According to r2SCAN+rVV10, L21 ScNi2Sn has an energy of formation of -0.56 eV per atom.